Calculated properties

unsupported (011) nanosheet comprising 8 cationic layers of orthorhombic Pca21-HfO2, polar axis c, with 4 H2O taken up on each face and 1 × (H⁺ taken off on the positive face and H⁺ added on the negative face) per 37 Å² cell by r²SCAN+rVV10 (remark: not checked against measurements; some molecules are loosely bound and turn easily; sensitive to the arrangement of H; the k-mesh can miss a band edge) -> ionisation potential at the negatively polarised face 6.23 eV, electron affinity (positive polarization face) 2.10 eV, χ (P⁻ surface) 1.30 eV
the reaction CH3NC(CH3)O* → CH3C(O)NCH2* + H* on Cu(111) by rev-vdW-DF2 (remark: not checked against measurements) -> reaction energy with each species adsorbed separately 0.74 eV
hydrogen-passivated Ge(100)-2×1 surface with a single H on every dimer atom, surface Ge atom (bonded to 3 Ge, and to Mg of the adsorbate; 0.1 Å above the adsorbate-free surface's top heavy atom) beside the adsorbed product of the step Ge-H* + MgCp2 → Ge-Mg(C5H5)* + CpH, coverage 0.78 per nm² by r²SCAN on r²SCAN+rVV10 geometries (remark: the product may have lower forms) -> Ge Bader charge (ground state) -0.53 e, net Bader charge of the core-ionized germanium atom, core-hole charge included -0.74 e
a single H adatom on bare α-quartz SiO2(0001), closed by siloxane bridges by PBEsol (remark: not checked against measurements) -> ΔE_ads from the free atom (negative = exothermic) -0.004 eV
TeZn [F-43m], interstitial Na at the perfect screw dislocation, Burgers vector 1/2⟨110⟩, line along ⟨110⟩, lowest core structure found, one defect per 17.3 Å of line by HSE06 on r²SCAN geometries (remark: the same calculation in r2SCAN missed its lab check in Si; the core shifts or is rebuilt, so it depends on the defects' spacing) -> segregation energy to the dislocation for charge state +1, sign chosen so that positive means attraction 0.60 eV
formation of Mo(C6H6)2* and NH3* from Mo(C6H6)2(NH3)* on the Mo/N-terminated (001) facet of β-phase Mo2N by optB88-vdW//rev-vdW-DF2 (remark: the same calculation in rev-vdW-DF2 missed its lab check; an adsorbate's ring lies on the surface, and has nearly left its metal; no saddle, as the path falls straight to the products; the top lies below the separated reactants or products) -> top of the proposed energy profile, referenced to the adsorbed reactant 0.79 eV
Ru(EtCp)2 adsorbed on bare NiSi(010), in the setting Pnma, whose b is the shortest axis, coverage 0.44 per nm², intact by r²SCAN+rVV10 (remark: partly dissociated, with a bond stretched by over 18%; the thin slab distorts; the surface is metastable, as it has a lower form) -> Bader charge on the adsorbate (net, positive for electron loss) -0.70 e, adsorbate-induced work function change -0.75 eV
interstitial O near the interface of monoclinic HfO2(001) on amorphous SiO2, 0.3 Å into the monoclinic HfO2 from interface 2, bonded to 2 Si at charge +2, bonded to 2 Si at charge -2 by TASK (remark: one site in one model; the defect moves or rebonds away from this site; the same calculation in HSE06 missed its lab check) -> height of the 0/-2 charge-state transition level above the valence band maximum of monoclinic HfO2 1.76 eV
Mo3Si [Pm-3n], P trapped at a vacancy of Mo by RPBE on rescaled r²SCAN geometries (remark: not checked against measurements) -> log10 of the vacancy-to-host-atom ratio at which half of the phosphorus is trapped at 100 °C -79.9, log10 of the vacancy-to-host-atom ratio at which half of the phosphorus is trapped at 400 °C -44.5, log10 of the vacancy-to-host-atom ratio at which half of the phosphorus is trapped at 800 °C -28.1
polar Pca2₁ ZrO2 containing Lu on 6.25% of cation sites together with compensating O-site vacancies on 1.56% of O sites, (111) film at 0% biaxial strain, one quasi-random Zr30Lu2O63 cell, uniform polarization reversal with oxygen crossing the cation planes, through Pbcm by r²SCAN+rVV10 (remark: not checked against measurements) -> energy barrier to polarisation reversal, ΔEb 138.5 meV per formula unit, energy of the polarization-reversed state with respect to the starting state, for a fixed dopant arrangement 1.9 meV per formula unit, Ps = ΔP/2 along the c axis 66.3 μC/cm², out-of-plane component of the spontaneous polarization (Ps) 38.6 μC/cm²
AlAs [F-43m], in shear on (001) along [100], other stresses relaxed by r²SCAN -> length of the most stretched Al–As bond at 38.5% shear strain 2.517 Å
amorphous Si2N2O with 1.7 NH2, 3.4 OH and 3.4 NH per nm², etch step (*N)(*O)2Si(NH2) + HCl(g) → (*N)(*O)2SiCl + NH3(g) (HCl replacing NH2), at the Si that starts bonded to O at 1.63, O at 1.64, N at 1.71 and N at 1.72 Å, whose 1.71 Å bond breaks, 1.18 nm² cell by RPBE//r²SCAN+rVV10 (remark: not checked against measurements; its edge-sharing tetrahedra may be unusually reactive; one patch of a glass that a learned potential made; one site of one small amorphous model; the surface is metastable, as it has a lower form) -> ΔE (separated reactants → separated products) -0.43 eV, energy of the adsorbed products relative to the separated reactants -0.61 eV, E_des of the gaseous product 0.18 eV